{"compound": "petedunnite (ZnCaSi2O6)", "method": "r²SCAN", "shear modulus of elasticity [GPa]": 62, "Young's modulus [GPa]": 158}
{"compound": "AuLa", "space_group": "Pnma", "method": "r²SCAN", "shear modulus of elasticity [GPa]": 18, "Young's modulus [GPa]": 51}
{"compound": "BeAg2SiS4", "space_group": "I-4", "method": "r²SCAN+rVV10", "shear modulus of elasticity [GPa]": 21, "Young's modulus [GPa]": 59}
{"compound": "SrCoRuO5", "space_group": "P21/c", "method": "r²SCAN+U", "shear modulus of elasticity [GPa]": 52, "Young's modulus [GPa]": 136}